Compound  Space group  System  Functional  Remark  Result  measured
copper peroxide  P2₁/c  (100)-oriented surface  r²SCAN+U+rVV10  -  ionization energy 5.5 eV  -
K₅SbH₃I  Pmc2₁  -  HSE06  -  theoretical band gap 2.8 eV  -
zinc-blende aluminum arsenide  F4̄3m  (110)-oriented surface  r2SCAN  -  ionization energy 5.6 eV  AlAs (F-43m): ionisation energy = 6 eV
Ca₂MgTe₃  P6₃/mmc  (101̄2)-oriented surface  r²SCAN+rVV10  -  surface energy 0.6 J/m2  -
Au2Ti4N3  P-3m1  (0001) surface  r2SCAN  -  adsorption energy of whole H2O in r2SCAN -0.27 eV  -
Ni₃Mo₄O₁₅  P1̄  -  r²SCAN+U+rVV10  -  net moment 0.0 μB/atom  -
GdAg₇CdSn₃Te₄Se₈  P1  -  r²SCAN+rVV10  -  volume 29 Å³/atom  -
Ni₁₂Ga₄B  Im3̄m  (111)-oriented surface  r2SCAN  on the B side of (111), O next to B, H to Ni  energy of H2O's fragments side by side in r2SCAN -2.63 eV  -